Computed values

LiSr<sub>4</sub>Si<sub>4</sub>N<sub>8</sub>F(1 1 0) (space group P4nc, No. 104)
functional: r2SCAN meta-GGA
surface energy: 1.5 J m⁻²

TaW<sub>7</sub> (space group Im-3m, No. 229), N interstitial
functional: r2SCAN meta-GGA
volume change on inserting one N atom: 8.8 Å³
net cell magnetic moment change ΔM for one added N atom: 0.00 Bohr magnetons

Mg<sub>2</sub>RhCu<sub>3</sub>(11-20) (space group R-3m, No. 166)
functional: r2SCAN+rVV10
surface energy: 1.8 J m⁻²

(XeF<sub>2</sub>)(IF<sub>5</sub>) (space group I4/m, No. 87), (3 1 2) slab
functional: r2SCAN+rVV10
surface energy: 0.2 J m⁻²

MgGeTeO<sub>6</sub> (space group P-31c, No. 163)
functional: r2SCAN meta-GGA
self-trapping energy E<sub>ST</sub> of a hole: 0.76 eV
energy of the self-trapped hole level above the valence band maximum: 1.93 eV

CuIn<sub>7</sub>Ga<sub>8</sub>Sb<sub>16</sub> (space group I-42m, No. 121)
functional: r2SCAN+rVV10
modulus of rigidity: 23 GPa
E-modulus: 59 GPa

Hf5Pb3B (space group P63/mcm), (21-30) surface
functional: r2SCAN meta-GGA
E<sub>vac</sub> − E<sub>F</sub>: 4.3 eV

Na3AlP2 (space group Ibam), (121) surface
functional: r2SCAN meta-GGA
surface energy: 0.5 J m⁻²

Ca<sub>8</sub>Y (space group I4/mmm, No. 139)
functional: r2SCAN meta-GGA
volume per atom: 42 Å³/atom

Th<sub>5</sub>Os<sub>2</sub> (space group C2/c, No. 15)
functional: r2SCAN+rVV10
ΔH<sub>f</sub>: -0.2 eV atom⁻¹

Hf₂AgN(101̄2) surface (space group P6₃/mmc)
functional: r2SCAN meta-GGA
E<sub>vac</sub> − E<sub>F</sub>: 3.6 eV

Zr2Pd (space group I4/mcm), (001) surface
functional: r2SCAN+rVV10
surface energy: 2.0 J m⁻²

Co<sub>3</sub>Pt<sub>4</sub> (space group I4/mmm, No. 139)
functional: r2SCAN meta-GGA
bulk modulus B: 242 GPa

NaInTe2 (space group I4/mcm)
functional: HSE06 hybrid DFT
calculated smallest valence-to-conduction band separation at the same k-point: 1.56 eV
calculated energy gap including spin-orbit interaction: 1.28 eV

LiNi<sub>3</sub>Ga<sub>4</sub> (space group Im-3m, No. 229)
functional: r2SCAN meta-GGA
magnetic moment per atom: 0.0 μ_B/atom

Hf<sub>4</sub>CN (space group Imma, No. 74)
functional: r2SCAN meta-GGA
bulk modulus B: 163 GPa

fluorite-type RhH<sub>2</sub>
functional: r2SCAN meta-GGA
ρ: 8.60 g/cm3
energy relative to competing phases: 29 meV per atom
atomization energy per atom: 3.37 eV atom⁻¹
DOS at the Fermi level: 0.24 per eV per atom

Y<sub>16</sub>SnRu<sub>15</sub>O<sub>48</sub> (space group P-1, No. 2)
functional: r2SCAN meta-GGA
remark: the magnetic order is undecided
maximum local moment m<sub>max</sub>: 0.60 Bohr magnetons
magnetisation μ<sub>0M</sub>: 0.18 T
abs(P(E<sub>F</sub>)): 100 %
energy of the lowest non-ferromagnetic order relative to the ferromagnetic state: 2 meV per magnetic atom

aluminate sodalite Sr<sub>4</sub>Al<sub>6</sub>WO<sub>16</sub> (space group I-43m, No. 217)
functional: an estimate of Ce³⁺'s light (r2SCAN+U ΔSCF and a learned potential's force constants)
remark: in a strongly distorted host
estimated Stokes shift for trivalent cerium: 0.47 eV
estimated FWHM of each of the two Ce³⁺ emission bands at 300 K: 278 meV

Ba<sub>3</sub>As<sub>4</sub>(1 0 0) (space group Fdd2, No. 43)
functional: r2SCAN+rVV10
IP: 3.0 eV

LN-type ZnSnO<sub>3</sub>
functional: r2SCANh
ΔH<sub>f</sub>: -1.8 eV atom⁻¹

La3PI3 (space group I4132), (100) surface
functional: r2SCAN meta-GGA
E<sub>vac</sub> − E<sub>F</sub>: 2.6 eV

Pd3Sn2Sb (space group Cmcm)
functional: RPBE
COOH adsorption energy (RPBE): 0.05 eV

Mg<sub>7</sub>CdZn<sub>16</sub>S<sub>24</sub> (space group Pm, No. 6)
functional: r2SCANh
calculated energy gap including spin-orbit interaction: 3.72 eV
ρ: 3.51 g/cm3
energy relative to competing phases: 16 meV per atom